{"formula": "B3N2As", "sg": "P3m1, #156", "case": "V_As⁰ (site 1 of 2), calculated in a cell of 48 atoms", "xc": "HSE06", "electronic DOS in a window of about ±0.4 eV centered on the Fermi energy [states/eV per atom]": 0.047}
{"formula": "Fe2VTiTa2", "sg": "C2/m, #12", "xc": "PBEsol", "electronic DOS in a window of about ±0.4 eV centered on the Fermi energy [states/eV per atom]": 1.099, "shear modulus (VRH average) [GPa]": 87.93, "Hill-averaged Young's modulus [GPa]": 233.7, "formation energy referenced to the Imma phases of TaVFe and TaTiFe [meV atom⁻¹]": 10.31, "Poisson's ratio (Hill)": 0.329, "longitudinal sound velocity v_l (polycrystalline) [km/s]": 5.488}
{"formula": "Co4Ir3", "sg": "Imm2, #44", "xc": "HSE06", "remark": "not the ground state", "electronic DOS in a window of about ±0.4 eV centered on the Fermi energy [states/eV per atom]": 0.540, "spin polarisation in the vicinity of the Fermi level [%]": -18.61, "maximum local spin moment [Bohr magnetons]": 2.216}
{"formula": "NbTa6", "sg": "R-3, #148", "xc": "r2SCAN", "electronic DOS in a window of about ±0.4 eV centered on the Fermi energy [states/eV per atom]": 1.297}
{"formula": "In3Pd12Pt", "sg": "P4/mmm, #123", "xc": "PBEsol", "electronic DOS in a window of about ±0.4 eV centered on the Fermi energy [states/eV per atom]": 0.930}
{"formula": "Pb2RuScO6", "sg": "P21/c, #14", "case": "Sc_Pb⁰, calculated in a cell of 40 atoms", "xc": "r2SCAN", "remark": "not the ground state", "electronic DOS in a window of about ±0.4 eV centered on the Fermi energy [states/eV per atom]": 0.181, "spin polarisation in the vicinity of the Fermi level [%]": -95.26, "net μ_spin per cell [Bohr magnetons]": 11, "maximum local spin moment [Bohr magnetons]": 1.836}
{"formula": "IrAl3", "sg": "P63/mmc", "case": "Cd substituting for Ir, 25% Cd", "xc": "PBEsol", "remark": "doubtful: the cells may differ in a second way, such as a distortion that only some of them made, so their differences needn't come from the stated change", "electronic DOS in a window of about ±0.4 eV centered on the Fermi energy [states/eV per atom]": 0.286}
{"formula": "Pd3Cu4", "sg": "R-3", "xc": "PBEsol", "remark": "doubtful: the average over energy may be far from the value at the Fermi level itself, and can even change the other way", "electronic DOS in a window of about ±0.4 eV centered on the Fermi energy [states/eV per atom]": 0.640}